DFT results

We ran r2SCAN + spin-orbit coupling on hexagonal Ga3Ge2MnSc3 (space group P-62m) and found that its Mn orbital moment for magnetization along the c axis is 0.019 μB and its orbital moment of Mn for a-axis magnetisation is 0.015 μB.
We ran r2SCAN + spin-orbit coupling on tetragonal CCrInSc2 (space group P4/mmm) and found that its Cr orbital moment for magnetization along the c axis is -0.015 μB and its orbital moment of Cr for a-axis magnetisation is -0.018 μB.
When trigonal MoNb2Ti6 (space group P-3m1) is calculated with r2SCAN + spin-orbit coupling, the Mo orbital moment for magnetization along the c axis is 0.000 μB and the orbital moment of Mo for a-axis magnetisation is -0.002 μB.
We ran r2SCAN + spin-orbit coupling on Zr2Co2Pd (space group P4/mbm) and found that its Zr orbital moment for magnetization along the c axis is 0.000 μB and its orbital moment of Zr for a-axis magnetisation is -0.003 μB.
We ran r2SCAN + spin-orbit coupling on tetragonal ordered ScHf0.5Zr2Ti0.5 (space group P4/mmm) and found that its Ti orbital magnetic moment (spin quantization axis along b) is -0.022 μB, its orbital moment of Zr for a-axis magnetisation is -0.021 μB and its orbital moment of Ti for a-axis magnetisation is -0.025 μB.
We ran r2SCAN + spin-orbit coupling on orthorhombic Br3InMn (space group Pnma) and found that its Mn orbital magnetic moment (spin quantization axis along b) is 0.013 μB and its orbital moment of Mn for a-axis magnetisation is 0.014 μB.
When cubic CrPtZn2 (space group Fm-3m) is calculated with r2SCAN + spin-orbit coupling, the μ_orb of Cr (spins ∥ [1 1 −1]) is 0.000 μB and the μ_orb of Cr (spins ∥ [1 −1 0]) is 0.004 μB.
When monoclinic FeK2O3 (space group C2/c) is calculated with r2SCAN + spin-orbit coupling, the orbital moment μ_L of Fe for spins parallel to [0.60 0 1] is 0.003 μB and the Fe orbital magnetic moment (spin quantization axis along b) is 0.004 μB.